First-principles data

According to LAK on r²SCAN geometries, an O atom (bonded to 1 In, 1 Ga and 2 Zn; 3.08 Å from the defect) at an O vacancy holding two H (charge +2; as one H on metal and a hydroxyl; the missing O was bonded to 2 In, 1 Ga and 1 Zn; nearest metals Ga at 1.7 Å, Zn at 2.0 Å, In at 2.6 Å, In at 2.9 Å and Ga at 3.1 Å) in amorphous InGaZnO4 of low density (5.53 g/cm³) (remark: such values missed their lab check; a learned potential made the glass; the sign means little, as η is near 1) has a quadrupole coupling C_Q of ¹⁷O of -1.39 MHz.